Calculated properties

Co1 Cu8 (001) (#139), 7.1 Å thick | vdW-DF-C09 | near-Fermi-level density of states (DOS, window half-width ≈ 0.2 eV): 0.703 states/eV per atom | spin polarisation near the Fermi level: -51.68 % | highest spin moment of any atom: 1.661 Bohr magnetons
Pd4 Sc2 Y1 Zn1 (#166), lithium replacing zinc (LiZn), sublattice concentration 1/4 | hybrid DFT (HSE06) | near-Fermi-level density of states (DOS, window half-width ≈ 0.4 eV): 0.484 states/eV per atom